DFT results

| Crystal | Case | Theory | Remark | Result |
|---|---|---|---|---|
| F-terminated α-quartz SiO2(0001) (9.7 F/nm²) | etch step (*O)2SiF2 + CF2(g) → (*O)SiF2-CF2-*O (CF2 inserting into the Si-O back bond), 1.44 nm² slab model | transition-state theory on RPBE//r²SCAN+rVV10 | r2SCAN+rVV10 missed its lab check on barriers | log10 of the reaction rate per free site in s⁻¹ from the gas phase at 1 Torr and 25 °C -21.9; log10 of the reaction rate per free site in s⁻¹ from the gas phase at 1 Torr and 250 °C -12.3; log10 of the reaction rate per free site in s⁻¹ from the gas phase at 1 Torr and 600 °C -7.0 |
| clean Si(001)-2×1, strained by +3.0% in its plane | reaction Si2H6(g) → SiH3* + SiH3* (dissociative adsorption; the two halves go to facing atoms of two dimer rows) at whichever two nearby dimer atoms give the lowest path (bare Si and bare Si), 2.51 nm² cell | transition-state theory on r²SCAN+rVV10 | this method missed its lab check on barriers; a bare dimer is flat rather than buckled in some state; a barrierless path may exist; a spin crossing wasn't calculated; on this stretched face a flat dimer may be lower | log10 of the reaction rate per free site in s⁻¹ from the gas at 1 Torr and 400 °C 2.8; log10 of the reaction rate per free site in s⁻¹ from the gas at 1 Torr and 600 °C 2.8; log10 of the reaction rate per free site in s⁻¹ from the gas at 1 Torr and 800 °C 2.8; log10 of the reaction rate per free site in s⁻¹ from the gas at 1 Torr and 1000 °C 2.8; log10 k_ads→TS (k in s⁻¹) at 400 °C 9.1; log10 k_ads→TS (k in s⁻¹) at 600 °C 10.0 |
| GaAs (110) surface, otherwise clean | reaction PH3(g) + CH3* → PH2* + CH4(g) (exchange with a surface group; the molecule's H atom bonds to the surface group's C atom, and the rest of the molecule stays on the surface) at a surface Ga atom, adjacent As-H group, surface supercell of 1.35 nm² | transition-state theory on HSE06-D3(BJ)//r²SCAN+rVV10 | not checked against measurements | log10 of the reaction rate per free site in s⁻¹ from the gas at 1 Torr and 400 °C 0.2; log10 of the reaction rate per free site in s⁻¹ from the gas at 1 Torr and 550 °C 0.6; log10 of the reaction rate per free site in s⁻¹ from the gas at 1 Torr and 700 °C 0.8; log10 k_ads→TS (k in s⁻¹) at 400 °C 3.2; log10 k_ads→TS (k in s⁻¹) at 550 °C 4.8; log10 k_ads→TS (k in s⁻¹) at 700 °C 5.9 |
| fluorinated monoclinic HfO2(-111), with 18.3 F per nm² | etch step *HfF4 + HF(g) → *HfF4-F + H (on 1 O) (HF splitting its H-F bond), at a site where one Hf atom starts bonded to O at 1.96, O at 1.98, O at 2.22, F at 2.01, F at 2.05, F at 2.14, F at 2.34 Å, 1.31 nm² cell | transition-state theory on ωB97M-V//r²SCAN+rVV10 | not checked against measurements; the surface is metastable, as it has a lower form | log10 of the reaction rate per free site (s⁻¹) from the gas at 1 Torr and 250 °C -4.0; log10 of the reaction rate per free site (s⁻¹) from the gas at 1 Torr and 600 °C -1.5; log10 k_ads→TS (s⁻¹) at 25 °C, adsorbed state as reactant -9.5; log10 k_ads→TS (s⁻¹) at 250 °C, adsorbed state as reactant 0.1; log10 k_ads→TS (s⁻¹) at 600 °C, adsorbed state as reactant 5.1 |